{"compound": "C15H30O4", "space_group": "P1", "method": "r2SCAN+rVV10", "valence-band separation Ev1 − Ev2 [eV]": 0.33}